{"compound": "As1 Au1 Te1", "space_group": "No. 15", "method": "r²SCAN+SOC", "remark": "doubtful: it includes the strain energy of another functional's geometry", "formation energy [eV atom⁻¹]": -0.07}
{"compound": "NaGaGeSe4", "space_group": "I-4", "method": "DFT-HSE06", "formation energy [eV atom⁻¹]": -0.71}
{"compound": "Hg2 P2 Ra1", "space_group": "No. 164", "method": "TM", "formation energy [eV atom⁻¹]": -0.33}
{"compound": "Bi1 N2 Y2", "space_group": "No. 139", "method": "revTPSS", "remark": "doubtful: it includes the strain energy of another functional's geometry", "formation energy [eV atom⁻¹]": -0.83}
{"compound": "NiCu2", "space_group": "Cmmm", "method": "SCAN+rVV10", "remark": "doubtful: it includes the strain energy of another functional's geometry", "formation energy [eV atom⁻¹]": 0.05}
{"compound": "Al1 Rh4 Sc2 Zn1", "space_group": "No. 123", "method": "DFT-r2SCAN", "formation energy [eV atom⁻¹]": -1.01}
{"compound": "Ce1 In1 Pd2", "space_group": "No. 225", "method": "optPBE-vdW", "formation energy [eV atom⁻¹]": -0.68}
{"compound": "Ir1 Nb1", "space_group": "No. 10", "method": "BLYP", "remark": "doubtful: it includes the strain energy of another functional's geometry", "formation energy [eV atom⁻¹]": -0.52}
{"compound": "Ce1 N2 Na2", "space_group": "No. 164", "method": "RPA@r²SCAN", "formation energy [eV atom⁻¹]": -0.67}
{"compound": "ordered CrGaSe0.5S2.5", "space_group": "No. 8", "system": "ferromagnetically ordered", "method": "DFT-HSE06", "remark": "doubtful: it includes the strain energy of another functional's geometry", "formation energy [eV atom⁻¹]": -0.88}
{"compound": "As4 Cu2 Mg2 Sr3", "space_group": "No. 164", "method": "DFT-HSE06", "formation energy [eV atom⁻¹]": -1.02}
{"compound": "Ba1 Bi1 Cu2 Sb1", "space_group": "No. 59", "method": "DFT-PBEsol", "formation energy [eV atom⁻¹]": -0.45}
{"compound": "vacancy-ordered double perovskite Rb2SeBr6", "method": "PET-MAD-S 1.6 (machine-learned potential)", "formation energy [eV atom⁻¹]": -1.18}
{"compound": "Cd1 Li3 Ni4 Sc8", "space_group": "No. 139", "method": "DFT-r2SCAN", "formation energy [eV atom⁻¹]": -0.26}
{"compound": "S1 Se1 Zr1", "space_group": "No. 31", "method": "r²SCAN+rVV10", "formation energy [eV atom⁻¹]": -1.72}
{"compound": "C1 Mn2 O2 P2", "space_group": "No. 12", "method": "rev-vdW-DF2", "formation energy [eV atom⁻¹]": -0.42}
{"compound": "Bi2In2Se3Te3", "space_group": "R3m", "method": "DFT-PBEsol", "remark": "doubtful: it includes the strain energy of another functional's geometry", "formation energy [eV atom⁻¹]": -0.34}
{"compound": "Fe2P2N3Br3", "space_group": "P1", "method": "rVV10", "formation energy [eV atom⁻¹]": -0.08}
{"compound": "In3GaP2As2", "space_group": "Cmm2", "method": "PET-OMat-S (machine-learned potential)", "formation energy [eV atom⁻¹]": -0.25}
{"compound": "Cu1 La3 Se7 Sn1", "space_group": "No. 173", "method": "MACE-MPA-0 (machine-learned potential)", "formation energy [eV atom⁻¹]": -1.43}
{"compound": "Al3 Ga4 N7", "space_group": "No. 160", "method": "DFT-PBEsol", "formation energy [eV atom⁻¹]": -0.66}
{"compound": "Co4 Mn3 Sn2", "space_group": "No. 164", "method": "PET-OMat-S (machine-learned potential)", "formation energy [eV atom⁻¹]": -0.05}
{"compound": "BaSrAgP", "space_group": "F-43m", "method": "DFT-PBEsol", "formation energy [eV atom⁻¹]": -0.64}
{"compound": "Ag1 Ba2 Cu4 Sb3", "space_group": "No. 115", "method": "DFT-HSE06", "remark": "doubtful: it includes the strain energy of another functional's geometry", "formation energy [eV atom⁻¹]": -0.54}
{"compound": "Cr1 Fe3 S4", "space_group": "No. 215", "method": "DFT (LDA)", "remark": "doubtful: it includes the strain energy of another functional's geometry", "formation energy [eV atom⁻¹]": -0.68}
{"compound": "Ac1 Cu1 F6", "space_group": "No. 166", "method": "SevenNet-l3i5+D3(BJ) (machine-learned potential)", "remark": "not the ground state", "formation energy [eV atom⁻¹]": -2.82}
{"compound": "CsCrO2", "space_group": "Fd-3m", "method": "DFT-r2SCAN", "formation energy [eV atom⁻¹]": -1.85}
{"compound": "NaCuBrI", "space_group": "P3m1", "method": "RPA@r²SCAN", "formation energy [eV atom⁻¹]": -1.09}
{"compound": "Ge1 Se1", "space_group": "No. 51", "method": "r²SCAN+D3(BJ)", "formation energy [eV atom⁻¹]": -0.19, "measured": "Ge1 Se1 (Pnma): formation enthalpy -50.3 kJ/mol, or -0.26066 eV/atom (298.15 K)"}
{"compound": "Ba2 Ca1 Te3", "space_group": "No. 164", "method": "DFT-r2SCAN", "formation energy [eV atom⁻¹]": -2.03}
{"compound": "Ir2 Ti1", "space_group": "No. 227", "method": "DFT-PBEsol", "formation energy [eV atom⁻¹]": -0.36}
{"compound": "Cd1 Pb3 S4", "space_group": "No. 215", "method": "PET-OMat-S (machine-learned potential)", "formation energy [eV atom⁻¹]": -0.42}